With DFT (PBE), we obtain for the (001) surface plane of cubic Ti [Fm-3m] (slab thickness = 16.2 Å) a work function of 4.08 eV. Measurements on Ti (hcp, P63/mmc) find a work function of 4.33 eV.
Calculations on the (110) surface plane of purple plague (AuAl2) [Fm-3m] (slab thickness = 8.6 Å) with DFT (PBE) yield a work function of 4.69 eV.
With revPBE, we obtain for the (110) surface plane of tetragonal TiNi2AuZn2 [P4mm] (slab thickness = 4.2 Å) a work function of 3.68 eV.
With DFT (PBEsol), we obtain for the (0001) surface plane of hexagonal Co3Ga [P63/mmc] (slab thickness = 8.1 Å) a work function of 4.93 eV.
Calculations on the (010) surface plane of orthorhombic Zr3CN2 [Immm] (slab thickness = 6.9 Å) with DFT (PBE) yield a work function of 2.60 eV.
With revPBE+D3(BJ), we obtain for the (110) surface plane of β′-CuZn (slab thickness = 10.5 Å) a work function of 4.49 eV.
Calculations on the (10-10) surface plane of epsilon-TaN [P-62m] (slab thickness = 12.0 Å) with DFT (PBEsol) yield a work function of 4.44 eV. As measured, TaN (phase not stated) has a work function of 4.3 eV (film, approximate, gate metal).
With DFT (PBEsol), we obtain for the (10-10) surface plane of trigonal AuCuSn2 [P-3m1] (slab thickness = 7.3 Å) a work function of 4.27 eV.